Calculated properties

Y2NiSi2 [C2/m]
functional: r2SCAN
formation enthalpy: -0.9 eV per atom

ordered Hf0.5Zr0.5V2 [F-43m, cubic], neutral hafnium vacancy (Vac_{Hf}), 24-atom supercell, elemental reference states
functional: PET-OMat-S (machine-learned potential)
defect formation energy: 3.2 eV

ordered Hf0.6Ti0.4SSe [Cm, monoclinic], 2D slab, N = 2 layers
functional: HSE12
calculated lowest direct bandgap: 1.087 eV

PtPd8 [I4/mmm, tetragonal]
functional: HSE06
remark: doubtful: it includes the strain energy of another functional's geometry
formation enthalpy: 0.0 eV per atom

YPt2Zn [P4/mmm, tetragonal], neutral platinum vacancy (V_{Pt}), simulation box of 32 atoms
functional: r2SCAN
electronic density of states near the Fermi level (within about 0.4 eV): 0.269 states/eV per atom

ordered K2.5Li0.5Sb [R-3m, rhombohedral], substitutional cadmium impurity at the lithium site (Cd_{Li}), site fraction 1/4
functional: r2SCAN
remark: doubtful
substitution energy: 1.0 eV

ordered Ba3Al0.5In1.5O6 [Amm2, orthorhombic]
functional: r2SCAN
remark: doubtful: the cell and its end members may not have kept one structure
ΔE_mix vs. I4/mmm Ba3In2O6 and I4/mmm Ba3Al2O6: 4.909 meV atom⁻¹

GaAl5P4As2 [Cm, monoclinic], substitutional germanium impurity at the phosphorus site (Ge_{P}) (site 4 of 4), site fraction 1/12
functional: PBEsol
calculated largest energy gap near the Fermi level: 1.169 eV
calculated E_gap (HOMO-LUMO): 0.000 eV

ordered Ga0.75Al0.25N [Fmm2, orthorhombic], substitutional tin impurity at the aluminum site (Sn_{Al}), site fraction 1/4
functional: BEEF-vdW
calculated largest energy gap near the Fermi level: 1.619 eV
calculated E_gap (HOMO-LUMO): 0.000 eV
experiment: Ga0.75Al0.25N (alloy): optical gap 4.2 eV (film, nanostructure, 10 K, approximate absorption edge, waveguide layer in GaN quantum dot heterostructure, photoluminescence excitation)

SbTeCl [P3m1], sheet, 1 layer
functional: r2SCAN+D3(BJ)
effective mass of electrons: 0.15 m₀

Au5GaSn4 [P1, triclinic], substitutional arsenic impurity at the tin site (As_{Sn}) (site 2 of 4), site fraction 1/12
functional: r2SCAN+SOC
electronic density of states near the Fermi level (within about 0.4 eV): 0.381 states/eV per atom

Ti3AlP [Cmcm, orthorhombic]
functional: PBEsol
bulk elastic modulus: 120 GPa

Zn8SSe7 [Cm], neutral S-on-Se antisite (site 5 of 5), 32-atom cell, from the pure elements
functional: PET-OMat-S (machine-learned potential)
defect formation energy: -0.2 eV

La5Ge2Sb [Fmmm, orthorhombic], substitutional lead impurity at the germanium site (Pb_{Ge}) (site 2 of 2), site fraction 1/8
functional: r2SCAN
lattice constant a: 11.89 angstrom
unit-cell edge length b: 11.91 angstrom
lattice constant c: 14.09 angstrom
mean distance between the dopant and its 9 nearest neighbours: 3.327 angstrom
lattice volume change on a per-atom basis: 0.887 %

KRuO3 [R-3m]
functional: mBEEF
remark: doubtful: it includes the strain energy of another functional's geometry
formation enthalpy: -1.4 eV per atom

CaYSn2 [P4/mmm, tetragonal]
functional: PBEsol
electronic density of states near the Fermi level (within about 0.4 eV): 0.584 states/eV per atom
modulus of rigidity (Hill average): 26.39 GPa
VRH-averaged elastic modulus E: 67.84 GPa
single-crystal elastic constant C11: 82.33 GPa
single-crystal elastic constant C12: 27.10 GPa
single-crystal elastic constant C13: 39.84 GPa